Relaxed structures from a DFT study of the aqueous cleavage of the Y-O bond of YF2(H2O)-OY(OH)2(H2O) (a cluster model of Y2O3) by HF; 3 further explicit waters

They can include metastable forms and fragments. Learned potentials proposed many of the starting structures.

An intermediate (3 F, 13 H, 8 O and 2 Y atoms, singlet), relaxed in B3LYP-D4 in a continuum of water:
26
pbc="F F F"
O 1.395 -1.932 -0.358
Y 1.133 0.065 -1.294
O 1.574 0.757 1
O -3.123 -0.82 2.828
O -1.085 -0.41 -1.282
Y -2.11 -0.138 0.731
O -0.831 -2.15 0.953
F -4.067 -0.673 0.089
F -0.678 0.615 2.223
F -2.22 1.939 0.094
O 3.273 1.2 -1.348
O 0.069 2.254 -1.191
O 1.505 -0.275 -3.373
H 1.5 -2.693 -0.947
H 2.214 0.197 1.465
H -4.056 -1.055 2.952
H -2.77 -0.624 3.71
H 0.733 0.717 1.543
H -0.639 -2.45 1.854
H 3.927 1.053 -2.049
H 3.778 1.41 -0.546
H -1.571 0.066 -1.972
H 0.566 2.997 -0.818
H -0.799 2.225 -0.703
H 2.213 -0.155 -4.018
H 0.068 -2.121 0.458

The products' complex (3 F, 13 H, 8 O and 2 Y atoms, singlet), relaxed in B3LYP-D4 in a continuum of water:
26
pbc="F F F"
O -4.171 -0.943 -0.694
Y -2.087 -0.61 -0.379
O -1.841 0.787 1.542
O -1.255 -2.151 0.971
O -0.874 -1.417 -2.039
Y 1.882 0.426 0.447
O 1.275 -1.806 0.929
F 3.909 -0.156 0.232
F 0.632 0.663 2.208
F 0.869 2.127 -0.449
O 1.477 -0.465 -1.716
O -1.464 1.493 -1.339
O 3.079 2.149 1.684
H -4.638 -1.505 -1.325
H -2.08 1.72 1.432
H 0.255 -1.981 0.973
H -1.582 -2.235 1.877
H -0.891 0.78 1.864
H 1.639 -2.485 0.341
H 1.64 0.138 -2.456
H 0.539 -0.869 -1.878
H -0.832 -2.376 -2.16
H -1.436 1.512 -2.308
H -0.558 1.789 -1.032
H 3.922 2.47 1.325
H 2.59 2.944 1.952
